formula  system  theory  remark  lg(k/s⁻¹) at 200 °C  lg(k/s⁻¹) at 300 °C  lg(k/s⁻¹) at 400 °C
inward diffusion of H at the Ru(10-10) surface  the most weakly bound atom of an adsorbed layer of 14.4 H atoms/nm² (10 per cell), with the others left on the surface, from its most stable site up to 2.15 Å deep to that 2.15 to 4.3 Å deep, no tunneling  BEEF-vdW + harmonic transition-state theory on rescaled rev-vdW-DF2 geometries and vibrations  not checked against measurements  5.2  6.6  7.5